WC gives CsRbSn₂O₃ [No. 166] (remark: doubtful: it includes the strain energy of another functional's geometry) a formation energy per atom of -1.46 eV per atom.
MACE-MPA-0 (machine-learned potential) predicts that Zr₄N [No. 64] has a formation energy per atom of -0.75 eV per atom.
rev-vdW-DF2 gives La₄MgIn₃ [No. 166] a formation energy per atom of -0.45 eV per atom.
OFR2 predicts that SnTa₂Te₅Se [No. 8] (remark: doubtful: it includes the strain energy of another functional's geometry) has a formation energy per atom of -0.34 eV per atom.
DFT (PBEsol) gives HfZr₃Sn₂As₂ [No. 156] a formation energy per atom of -0.82 eV per atom.
DFT (r2SCAN) gives RuCo₄NiGa₂ [No. 166] a formation energy per atom of -0.11 eV per atom.
AM05 gives ZrMn₂Pd₉ [No. 123] (remark: doubtful: it includes the strain energy of another functional's geometry) a formation energy per atom of -0.41 eV per atom.
PET-OMAD-S (machine-learned potential) predicts that HfZn₇ [No. 225] has a formation energy per atom of 0.00 eV per atom.
MS1 gives Sr₂ZrTiO₆ [No. 14] (remark: doubtful: it includes the strain energy of another functional's geometry) a formation energy per atom of -3.38 eV per atom.
hybrid DFT (HSE06) predicts that Mn2Ir2Co2GaSi [P-4m2] has a formation energy per atom of -0.56 eV per atom.
DFT (PBEsol) predicts that FeRuPt₄Ni₄ [No. 99] has a formation energy per atom of -0.04 eV per atom.
DFT (PBEsol) gives YZnPb2 [P4/nmm] a formation energy per atom of -0.33 eV per atom.
PET-OMat-S (machine-learned potential) gives Pb4Ge7C5 [Pm] a formation energy per atom of 0.61 eV per atom.
DFT (PBEsol) predicts that Ba₂ZrSnO₆ [No. 123] has a formation energy per atom of -2.90 eV per atom.
MACE-MPA-0 (machine-learned potential) gives Ta₃FePd [No. 67] a formation energy per atom of -0.12 eV per atom.
DFT (r2SCAN) gives Ca₂RuPtO₆ [No. 12] a formation energy per atom of -1.96 eV per atom.
DFT (PBEsol) predicts that GaSb4P2As3 [R3m] has a formation energy per atom of 0.15 eV per atom.
RPA@r2SCAN predicts that CdAlF5 [Immm] has a formation energy per atom of -3.19 eV per atom.
PET-OMAD-S (machine-learned potential) predicts that NbZr3Se6Te2 [P3m1] (remark: doubtful: it includes the strain energy of another functional's geometry) has a formation energy per atom of -1.00 eV per atom.
PET-OMAD-S (machine-learned potential) gives Ir₇In [No. 225] a formation energy per atom of 0.03 eV per atom.
hybrid DFT (HSE06) predicts that BAl₄PSb₄ [No. 160] (remark: doubtful: it includes the strain energy of another functional's geometry) has a formation energy per atom of -0.10 eV per atom.
DFT (r2SCAN) predicts that Hf₆Co₄Si₃Ge₃ [No. 38] has a formation energy per atom of -0.72 eV per atom.
DFT (PBEsol) gives Cd2AlIn3O8 [R-3m] a formation energy per atom of -1.73 eV per atom.
DFT (PBEsol) predicts that PbHgZnSe3 [P3m1] has a formation energy per atom of -0.32 eV per atom.